DFT results

Compound & System & Functional & Remark & Result \\
\hline
a-InGaZnO$_{4}$ (low density, 5.24 g/cc) & H atom (neighbours Ga at 1.57 Å (which has 3 O); nearest O at 2.76 and 2.80 Å) at an O vacancy holding one H (charge +1; as H on metal; the missing O was bonded to 2 Ga and 1 Zn; nearest metals Ga at 1.9 Å, Zn at 2.7 Å, Ga at 3.1 Å, Zn at 3.2 Å and Ga at 3.3 Å) & HSE06 on r²SCAN geometries & such values missed their lab check, which had only other elements; a learned potential made the glass & ²H QCC (C_Q) 0.075 MHz; asymmetry parameter of the nuclear quadrupole interaction 0.04 \\
α-cristobalite SiO2(101) with 4.9 single silanols per nm² & C atom (in C13H17HfO4; bonded to O and 3 C) of the adsorbed product of the step O-Hf(MeCp)2(OMe)* + O3 → O-Hf(MeCp)(OMe)(MeCpO3)* (earlier: Hf(MeCp)2Me(OMe) binds at O-H and loses Me as CH4), coverage 0.61 per nm² & r²SCAN+rVV10 & the product may have lower forms & interatomic distance between bonded C and O atoms 1.47 Å; minimum C–C bond length 1.49 Å; longest C-C bond distance 1.58 Å; Δz above the uppermost heavy atom of the adsorbate-free surface 2.3 Å \\